Calculated properties

* gaseous GeHMe2, name: hydridodimethylgermanium: CCSD(T)//ωB97X-D3(BJ) (remark: not checked against measurements) vertical ionization energy 7.70 eV, adiabatic ionization energy 6.78 eV, vertical electron affinity 0.62 eV, adiabatic electron affinity 1.29 eV, anion vertical detachment energy 1.83 eV
* gaseous AlMe(NHtBu), name: (tert-butylamido)(methyl)aluminium: ωB97M-V//ωB97X-D3(BJ) (remark: not checked against measurements) vertical ionization energy 6.86 eV, adiabatic ionization energy 5.68 eV, vertical electron affinity 0.68 eV, adiabatic electron affinity 1.06 eV, anion vertical detachment energy 1.30 eV
* gaseous AlCl3(NH3), name: amminetrichloroaluminium: B2GP-PLYP-D3(BJ)//ωB97X-D3(BJ) (remark: not checked against measurements) vertical ionization energy 10.85 eV, adiabatic ionization energy 10.29 eV, vertical electron affinity 0.14 eV, adiabatic electron affinity 0.32 eV, anion vertical detachment energy 0.38 eV
* gaseous CBrI2, name: bromodiiodomethyl radical: PBE0-D3(BJ)//ωB97X-D3(BJ) (remark: not checked against measurements) vertical ionization energy 7.67 eV, vertical electron affinity 1.14 eV, adiabatic electron affinity 2.27 eV, anion vertical detachment energy 3.07 eV
* gaseous CoH(CO)2, name: dicarbonylhydridocobalt: B2GP-PLYP-D3(BJ)//ωB97X-D3(BJ) (remark: not checked against measurements) vertical ionization energy 8.64 eV, vertical electron affinity 0.71 eV
* gaseous Ta(NtBu)(NMe2), name: (tert-butylimido)(dimethylamido)tantalum: ωB97M-V//ωB97X-D3(BJ) (remark: not checked against measurements) vertical ionization energy 6.22 eV, adiabatic ionization energy 6.11 eV, vertical electron affinity 0.37 eV, adiabatic electron affinity 0.67 eV
* gaseous HfCl(OH), name: chloro(hydroxo)hafnium: r²SCAN-D4//ωB97X-D3(BJ) (remark: not checked against measurements; the spin-orbit correction may lower a closed shell slightly too much) vertical ionization energy 7.54 eV, adiabatic ionization energy 6.84 eV, vertical electron affinity 0.70 eV, adiabatic electron affinity 0.77 eV
* gaseous BMeEt, name: ethyl(methyl)boron: CCSD(T)//ωB97X-D3(BJ) (remark: not checked against measurements) vertical ionization energy 7.20 eV, adiabatic electron affinity 0.26 eV, anion vertical detachment energy 0.45 eV
* gaseous FeO2, name: iron dioxide: r²SCAN-D4//ωB97X-D3(BJ) (remark: the double hybrid and the other functionals disagree; a ground state's spin is unsure) vertical ionization energy 10.65 eV
* gaseous SiF3(NCO), name: trifluoro(isocyanato)silane: ωB97M-V//ωB97X-D3(BJ) (remark: not checked against measurements) vertical ionization energy 12.43 eV, adiabatic ionization energy 11.86 eV, adiabatic electron affinity 0.26 eV, anion vertical detachment energy 2.20 eV
* gaseous TaF5(NH3), name: amminepentafluorotantalum: PBE0-D3(BJ)//ωB97X-D3(BJ) (remark: not checked against measurements) vertical ionization energy 13.12 eV, adiabatic ionization energy (the cation is in loosely held pieces) 10.53 eV, adiabatic electron affinity 0.29 eV, anion vertical detachment energy 1.17 eV
* gaseous BF3(SMe2), name: (dimethyl sulfide)trifluoroboron: CCSD(T)//ωB97X-D3(BJ) (remark: not checked against measurements) vertical ionization energy 10.64 eV, adiabatic ionization energy (the cation is in loosely held pieces) 8.86 eV, adiabatic electron affinity (the anion is in loosely held pieces) 0.40 eV, anion vertical detachment energy (the anion is in loosely held pieces) 4.10 eV